With vdW-DF-cx, we obtain for LiNbSe₃ in R-3c (at 2 GPa) an atomic volume of 21.7 Å3/atom.
With PET-MAD-S 1.6 (machine-learned potential), we obtain for Hg₂MgZn₃Se₆ in Cm an enthalpy of formation of -0.75 eV per atom.
Calculations on Mo₂ZrN₃ in P-3m1 (+2% biaxial strain in the (0001) plane) with DFT-PBE yield a lattice parameter a of 3.058 Å, a c lattice constant of 16.35 Å, a volumetric mass density of 8.154 g/cm³, a mean distance to the closest neighbouring atom of 2.195 Å, a distance from nitrogen to the closest atom in its first coordination shell of 2.149 Å and a longest center-to-vertex distance in the N coordination polyhedron of 2.341 Å.
With DFT-PBE, we obtain for ordered Hg₀.₅Zn₀.₅S₀.₇₅Se₀.₂₅ in Pm a mean distance between the mercury site and the 4 closest atoms of 2.596 Å.